* IrCu2Al in No. 216: HSE06 hybrid DFT E_form -0.38 eV/atom
* cubic Ti2C: r2SCAN meta-GGA E_form -0.79 eV/atom
* Hg4ZnS4Te in Imm2: r2SCAN+SOC (remark: doubtful: it includes the strain energy of another functional's geometry) E_form -0.36 eV/atom
* ScNbP2 in No. 160: DFT (PBEsol) E_form -1.29 eV/atom